Calculated properties

r2SCAN with HSE06 band edges predicts that a Na_Ga center in monoclinic Ga2O3 (site 4i at 0.34 0 0.19, in the growth that favours it most) (remark: further charges may be stable) has an energy of defect formation with the Fermi level at the gap centre of 3.15 eV.
r2SCAN with HSE06 band edges gives a Ti_Ta center in LiNbO3-type LiTaO3 an emission FWHM at 300 K for electron capture in charge state 0 of 0.71 eV.
r2SCAN+rVV10 predicts that ordered Hg0.5Zn0.5Te(001) in I-42d, #122 (terminated by Zn (out of HgZn) over 2 Te, from the bulk band edges) has an E_vac − E_CBM of 4.5 eV.
r2SCAN with HSE06 band edges predicts that a Si_Ga center in tetragonal AgGaS2 (in the growth that favours it most) has a defect formation energy at the valence band maximum (q = +1) of -0.77 eV, a defect formation energy at the valence band maximum (q = 0) of 1.45 eV and a defect formation energy at the valence band maximum (q = -1) of 4.13 eV.
DFT-r2SCAN predicts that the (110) surface of Na2AgAs (sodium silver arsenide) in Cmcm, #63 (terminated by Na over As) has an E_surf of 0.4 J/m².
r2SCAN+rVV10 predicts that the random-alloy phase of MgZnSe (Mg fraction 0.75) in P6_3mc, #186 has a mean atomic volume of 25 Å3/atom.
r2SCAN+rVV10 predicts that ordered UOI0.5Br0.5 in P4mm, #99 has a formation energy per atom of -2.6 eV per atom.
DFT-r2SCAN gives intermetallic Nb2AuSn(101) in I4/mmm, #139 (terminated by Sn over Nb) a work function φ of 4.7 eV.
DFT-HSE06 predicts that the random-alloy phase of InPSb (Sb fraction 0.111) in F-43m, #216 has a computed band gap with SOC of 1.08 eV, a computed bowing constant of the band gap of 1.50 eV and a band gap bowing with SOC of 1.72 eV.
DD-RSH-CAM gives a Fe_Cu center in BaCu2O2 (barium copper oxide) in I4_1/amd, #141 a (2+/1+) thermodynamic transition level above the valence band edge of 0.69 eV, a (2+/1+) thermodynamic transition level below the conduction band edge of 2.83 eV, a (1+/0) thermodynamic transition level above the valence band edge of 2.40 eV and a (1+/0) thermodynamic transition level below the conduction band edge of 1.12 eV.
DFT-HSE06 gives α-Bi2O3(10-1) in P2_1/c, #14 (terminated by Bi (out of BiO) over O (out of BiO) and Bi, from the bulk band edges) an E_vac − E_CBM of 2.0 eV.
DFT-HSE06 predicts that BaCu2SnSeS3(1-10) in P1, #1 (terminated by Cu over 2 S, from the bulk band edges) has an ionisation energy of 5.8 eV.
DFT-HSE06 gives Be on Ga's site next to C on As's site in CuAu-I ordered InGaAs2 in P-4m2 (an ordered alloy) (remark: shallow levels aren't counted) an only stable defect charge of -2 e.
DFT-r2SCAN gives the (10-10) surface of YRu3B2 (yttrium ruthenium boride) in P6/mmm, #191 (terminated by YRu over B and, on the other side, terminated by B over 2 Ru) an averaged surface energy E_surf of 2.35 J/m² and a half the trace of the mean surface stress tensor (tensile positive) of 0.8 N/m.
DFT-r2SCAN predicts that BeCdSi2As4 in I-4, #82 has a mean atomic volume of 21 Å3/atom.
DFT-r2SCAN predicts that the (110) surface of ZnPdPt2O6 in Cmmm (ending in half a plane of ZnPt over 2 O) has an E_surf of 2.2 J/m².